Simulation summary

| compound | space group | system | theory | relative energy vs. the R3m ordering with 33% heteroatomic pairs [meV per atom] |
|---|---|---|---|---|
| KBiSSe | R3m | R3m order with 50% unlike pairs | DFT-HSE06 | 0.499 |